First-principles data

When Zn at the fcc Ir Σ7 (321)[-111] symmetric tilt GB (energetically preferred site, 0.83 nm² of boundary area per solute atom) is calculated with r2SCAN, the d_min(Zn-Ir) at the Zn solute is 2.51 Å, the Bader charge of the Zn solute is 0.65 e and the Voronoi volume VV of solute Zn is 15.8 Å³.